Simulation summary

At the HSE06 with spin–orbit coupling level, electron carriers in Mo3Te2S4 in P3m1, no. 156 shows a Seebeck coefficient at 300 K (doping 1e+18 per cm³) of 4 μV/K, a Seebeck coefficient at 300 K (doping 1e+19 per cm³) of 4 μV/K, a Seebeck coefficient at 300 K (doping 1e+20 per cm³) of 5 μV/K and a Seebeck coefficient at 300 K (doping 1e+21 per cm³) of -20 μV/K.
According to HSE06 with spin–orbit coupling, hole transport in NaInSi2O6 pyroxene has a Seebeck coefficient at 300 K (doping 1e+18 per cm³) of 684 μV/K, a Seebeck coefficient at 300 K (doping 1e+19 per cm³) of 486 μV/K, a Seebeck coefficient at 300 K (doping 1e+20 per cm³) of 291 μV/K and a Seebeck coefficient at 300 K (doping 1e+21 per cm³) of 111 μV/K.
According to HSE06 with spin–orbit coupling, electron carriers in Zn2(BO3)(OH) in P2_1, no. 4 has a Seebeck coefficient at 300 K (doping 1e+18 per cm³) of -398 μV/K, a Seebeck coefficient at 300 K (doping 1e+19 per cm³) of -208 μV/K and a Seebeck coefficient at 300 K (doping 1e+20 per cm³) of -66 μV/K.
According to r²SCAN with spin–orbit coupling, hole transport in Sr6ZrO8 in Fm-3m, no. 225 has a Seebeck coefficient at 300 K (doping 1e+18 per cm³) of 771 μV/K, a Seebeck coefficient at 300 K (doping 1e+19 per cm³) of 572 μV/K, a Seebeck coefficient at 300 K (doping 1e+20 per cm³) of 375 μV/K and a Seebeck coefficient at 300 K (doping 1e+21 per cm³) of 182 μV/K.
At the r²SCAN with spin–orbit coupling level, electron carriers in normal spinel Mg2SnO4 in Fd-3m, no. 227 shows a Seebeck coefficient at 300 K (doping 1e+18 per cm³) of -344 μV/K, a Seebeck coefficient at 300 K (doping 1e+19 per cm³) of -161 μV/K and a Seebeck coefficient at 300 K (doping 1e+20 per cm³) of -46 μV/K.
At the r²SCAN with spin–orbit coupling level, electrons in Au2SnS3 in Cmc21 shows a Seebeck coefficient at 300 K (doping 1e+18 per cm³) of -528 μV/K, a Seebeck coefficient at 300 K (doping 1e+19 per cm³) of -332 μV/K, a Seebeck coefficient at 300 K (doping 1e+20 per cm³) of -158 μV/K and a Seebeck coefficient at 300 K (doping 1e+21 per cm³) of -47 μV/K.
At the HSE06 with spin–orbit coupling level, hole transport in CuNb3O8 in P2_1/c, no. 14 (remark: The holes are so heavy that they may hop rather than move in bands, which the calculation assumes) shows a Seebeck coefficient at 300 K (doping 1e+18 per cm³) of 743 μV/K, a Seebeck coefficient at 300 K (doping 1e+19 per cm³) of 545 μV/K, a Seebeck coefficient at 300 K (doping 1e+20 per cm³) of 346 μV/K and a Seebeck coefficient at 300 K (doping 1e+21 per cm³) of 146 μV/K.
According to HSE06 with spin–orbit coupling, electrons in Al2SnO4 in Ama2 has a Seebeck coefficient at 300 K (doping 1e+18 per cm³) of -527 μV/K, a Seebeck coefficient at 300 K (doping 1e+19 per cm³) of -336 μV/K, a Seebeck coefficient at 300 K (doping 1e+20 per cm³) of -179 μV/K and a Seebeck coefficient at 300 K (doping 1e+21 per cm³) of -60 μV/K.
According to r²SCAN with spin–orbit coupling, electron carriers in Mo3Se4S2 in P3m1, no. 156 (remark: The undoped crystal's own electrons and holes change the coefficient by 10 μV/K or more up to 10¹⁸ per cm³ at 600 K and up to 10¹⁹ at 900 K, and the second set's often at heavier doping and lower temperature too. Those values hang on the gap, and on giving electrons and holes the same relaxation time. r2SCAN usually makes a gap too narrow. HSE06 gives these bands a gap of 0.83 eV) has a Seebeck coefficient at 300 K (doping 1e+18 per cm³) of -493 μV/K, a Seebeck coefficient at 300 K (doping 1e+19 per cm³) of -295 μV/K, a Seebeck coefficient at 300 K (doping 1e+20 per cm³) of -105 μV/K and a Seebeck coefficient at 300 K (doping 1e+21 per cm³) of -9 μV/K.
At the HSE06 with spin–orbit coupling level, electron carriers in FeSe2 in Pa-3, no. 205 shows a Seebeck coefficient at 300 K (doping 1e+18 per cm³) of -383 μV/K, a Seebeck coefficient at 300 K (doping 1e+19 per cm³) of -195 μV/K and a Seebeck coefficient at 300 K (doping 1e+20 per cm³) of -60 μV/K.
According to r²SCAN with spin–orbit coupling, electron carriers in Zn(IO3)2 in P2_1, no. 4 has a Seebeck coefficient at 300 K (doping 1e+18 per cm³) of -670 μV/K, a Seebeck coefficient at 300 K (doping 1e+19 per cm³) of -471 μV/K, a Seebeck coefficient at 300 K (doping 1e+20 per cm³) of -275 μV/K and a Seebeck coefficient at 300 K (doping 1e+21 per cm³) of -91 μV/K.
According to r²SCAN with spin–orbit coupling, hole transport in ordered Mg0.5Zn0.5Se in P3m1, no. 156 has a Seebeck coefficient at 300 K (doping 1e+18 per cm³) of 571 μV/K, a Seebeck coefficient at 300 K (doping 1e+19 per cm³) of 375 μV/K, a Seebeck coefficient at 300 K (doping 1e+20 per cm³) of 189 μV/K and a Seebeck coefficient at 300 K (doping 1e+21 per cm³) of 56 μV/K.
According to r²SCAN with spin–orbit coupling, electron carriers in Mg3SeS2 in Immm, no. 71 has a Seebeck coefficient at 300 K (doping 1e+18 per cm³) of -451 μV/K, a Seebeck coefficient at 300 K (doping 1e+19 per cm³) of -258 μV/K, a Seebeck coefficient at 300 K (doping 1e+20 per cm³) of -95 μV/K and a Seebeck coefficient at 300 K (doping 1e+21 per cm³) of -24 μV/K.
According to r²SCAN with spin–orbit coupling, hole transport in brannerite-type MgV2O6 has a Seebeck coefficient at 300 K (doping 1e+18 per cm³) of 723 μV/K, a Seebeck coefficient at 300 K (doping 1e+19 per cm³) of 524 μV/K, a Seebeck coefficient at 300 K (doping 1e+20 per cm³) of 327 μV/K and a Seebeck coefficient at 300 K (doping 1e+21 per cm³) of 139 μV/K.
According to HSE06 with spin–orbit coupling, holes in Li3RhH4 in Cmcm has a Seebeck coefficient at 300 K (doping 1e+18 per cm³) of 678 μV/K, a Seebeck coefficient at 300 K (doping 1e+19 per cm³) of 480 μV/K, a Seebeck coefficient at 300 K (doping 1e+20 per cm³) of 283 μV/K and a Seebeck coefficient at 300 K (doping 1e+21 per cm³) of 95 μV/K.
According to r²SCAN with spin–orbit coupling, electron carriers in H5As3O10 in P-1, no. 2 has a Seebeck coefficient at 300 K (doping 1e+18 per cm³) of -414 μV/K, a Seebeck coefficient at 300 K (doping 1e+19 per cm³) of -223 μV/K and a Seebeck coefficient at 300 K (doping 1e+20 per cm³) of -74 μV/K.